Calculated properties

(1 0 0) WMoIn2As2 surface [No. 12], 9.3 Å film / PBE (remark: doubtful: it includes the strain energy of another functional's geometry) / surface energy: 0.0 J/m2
(10-10) NiZnSn2 surface [No. 164], 14.7 Å film / PBE / density of states within about 0.2 eV of the Fermi level: 0.466 states/eV per atom
(11-20) Al3PAs2 surface [No. 156], 4.0 Å film / PBEsol / ionization potential: 5.8 eV
(1 1 0) CoNiCu surface [No. 107], 8.7 Å film / PBEsol / mean distance to the nearest neighbour: 2.400 Å / distance between the film's outermost nuclei: 6.993 Å / shortest distance between two atoms: 2.354 Å
vulcanite (copper(II) telluride) [No. 59], sheet, 3 layers / vdW-DF-cx / work function: 4.4 eV
WSeTe [No. 186], sheet, 3 layers / PBE+D3(BJ) / mean distance to the nearest neighbour: 2.604 Å / height between the outermost atoms: 16.80 Å / mean spacing of the layers: 6.641 Å
(11-20) BAlP2 surface [No. 160], 3.5 Å film / revTPSS / ionization potential: 5.7 eV
B1 niobium monocarbide / PBEsol / formation energy: -0.6 eV/atom [measured: formation enthalpy -138.1 kJ/mol (cubic, 298 K)]
Ti3InN4 [No. 221], C at the N position (next to 6 Ti), 1 in 16 / PBEsol / lattice constant a: 4.338 Å / mean distance from the doped site to its 6 nearest neighbours: 2.130 Å / change in volume per atom: 0.375 %
NbRuCoAl [P4mm], (110) surface, 6.5 Å film / PBEsol / work function: 4.6 eV
In4S5Se [C2], (100) surface, 14.6 Å film / SevenNet-l3i5 (machine-learned potential) / surface energy: 0.3 J/m2
Ga2NAs [No. 115], neutral vacant N site, 32-atom cell / PBEsol / mean outward shift of the defect site's first shell of neighbours: -0.021 Å / largest shift of a host atom: 0.441 Å
(1 1 0) cubic titanium dihydride surface, 6.2 Å film / PBEsol / distance between the film's outermost nuclei: 4.871 Å / shortest distance between two atoms: 1.778 Å
β-tin-type InSb [I-4m2], (100) surface, 5.8 Å film / PW91 / work function: 4.5 eV [measured: InSb (F-43m): work function 4.77 eV (300 K, photoelectric emission)]
(10-10) Nb2AlC MAX phase surface [No. 194], 10.8 Å film / r2SCAN / computed band gap: 0.0 eV [measured: bulk Nb2AlC (MAX phase, P63/mmc): band gap 0 eV (a metal, no gap)]
Ni3Ga [Pm-3m], (111) surface, 6.1 Å film / WC (remark: doubtful: it includes the strain energy of another functional's geometry) / surface energy: 1.9 J/m2
(1 1 0) ordered W0.8Mo0.2 surface [No. 12], 4.2 Å film / MACE-MPA-0 (machine-learned potential) / surface energy: 3.4 J/m2
ordered Mo0.5W0.5N [No. 156], Cr at the W position (site 1 of 2), 1 in 8 / PET-OMat-S (machine-learned potential) / substitution energy: -0.4 eV
(0 1 0) ordered PtGe0.5Si0.5 surface [No. 11], 5.5 Å film / SevenNet-l3i5 (machine-learned potential) / surface energy: 1.1 J/m2
(1 0 0) ZrTiGe2Si2 surface [No. 5], 8.7 Å film / PBEsol / surface energy: 1.7 J/m2
(11-20) CdCrSe2 surface [No. 160], 8.3 Å film / PBEsol / density of states within about 0.2 eV of the Fermi level: 0.240 states/eV per atom / spin polarisation near the Fermi level: 99.15 % / largest spin moment on one atom: 3.604 μB
Sc2Pt3Si2 [No. 55] / PBE / density of states within about 0.4 eV of the Fermi level: 0.236 states/eV per atom
PtSSe [P21/m] / rev-vdW-DF2 / density of states within about 0.4 eV of the Fermi level: 0.189 states/eV per atom
SrAg4Sb2 [No. 166], Bi at the Sb position, 1 in 8 / r2SCAN / substitution energy: 0.4 eV
(1 0 0) LaNiSi surface [No. 109], 8.4 Å film / PBE / work function: 3.2 eV
Mg2CdO3 [No. 11] / r2SCAN / shear modulus (Hill average): 89.09 GPa / Young's modulus (Hill average): 224.5 GPa / Poisson's ratio (Hill average): 0.260 / longitudinal speed of sound in a polycrystal: 7.095 km/s / transverse speed of sound in a polycrystal: 4.041 km/s / elastic Debye temperature: 608.7 K
PdPtGe [No. 6] / PET-OMat-S (machine-learned potential) / formation energy: -0.5 eV/atom
BaPbTi2O6 [No. 107] / PBEsol / mean electronic relative permittivity: 6.729 / long-wavelength refractive index (mean over directions): 2.594
(0 1 0) orthorhombic MnCoSi surface [No. 62], 5.4 Å film / LDA / density of states within about 0.2 eV of the Fermi level: 0.808 states/eV per atom / spin polarisation near the Fermi level: -39.19 % / largest spin moment on one atom: 3.335 μB
(0 0 1) HfCuGe surface [No. 139], 20.0 Å film / PBE / density of states within about 0.2 eV of the Fermi level: 0.379 states/eV per atom
Ga2GeTe [No. 160] / LDA / formation energy: -0.1 eV/atom
YAgTe2 [P-421m], (100) surface, 6.9 Å film / LDA / electron affinity: 4.1 eV